Calculated properties

cleavage of hydrogen from surface-bound SiHF3, with SiF3 and H both staying adsorbed, on NiSi2(111) terminated by silicon by harmonic transition-state theory on rev-vdW-DF2 (remark: this method missed its lab check on barriers) → lg(k_fwd/s⁻¹) at 200 °C 5.7, lg(k_fwd/s⁻¹) at 300 °C 6.7, lg(k_fwd/s⁻¹) at 400 °C 7.5, log10 of the reverse rate coefficient in s⁻¹ per surface site at 300 °C, for unit coverages of the reacting species 2.4, log10 of the reactive sticking probability at 300 °C -7.0
β-Si3N4(10-10) after exchange of 3.0 N/nm² for F at a F:N ratio of 3:1, starting from the bare surface, reaction N(surface) + 3/2 F2(g) → 3 F(surface) + 1/2 N2(g), 1.32 nm² slab cell by RPBE//r2SCAN+rVV10 (remark: not checked against measurements; a rebuilt layer, which a real surface needn't reach) → ΔE_r averaged over coverage from 0 to this value -12.80 eV